Calculations on BaV3O8 (P21/m) with r2SCAN+U yield an energy to create one oxygen vacancy on a crystal facet of 2.76 eV. Calculations on the (011) surface of MnP-type PdSi (Pnma) with RPBE (remark: on (011), with the saddle 1.75 eV below the gas) yield a RPBE activation energy for O2 dissociation from the gas phase of 0.00 eV. Calculations on MnCoB(103) surface (No. 69) with r2SCAN yield a specific surface energy of 2.4 J m-2. Calculations on Na2S2O7 (P-1) with HSE06 yield a calculated band gap of 7.4 eV.